wurtzite ZnTe, +2.4% biaxial strain in the (10-10) plane; DFT (r2SCAN); c 7.271 angstrom; ρ 5.434 g cm⁻³; mean NN distance 2.654 angstrom; shortest Zn nearest-neighbour distance 2.654 angstrom; longest Zn–neighbour distance in the first coordination sphere 2.698 angstrom; strain perpendicular to the (10-10) plane -1.634 % [experiment: unstrained ZnTe (F-43m): density = 5.636 g/cm³ (300 K); unstrained ZnTe (wurtzite, P63mc): a = 4.31, c = 7.09 Å (298 K)]
GeSb2STe3 (space group No. 160); rev-vdW-DF2; E_form -0.2 eV per atom
hexagonal Co3N, +0.75% uniaxial strain along [0001]; MACE-MPA-0 (machine-learned potential); min. optical phonon freq. at Γ (imag. as negative) 109.1 cm-1
RbCdAs (space group P4/nmm); DFT (r2SCAN); CBM effective mass 0.10 m_0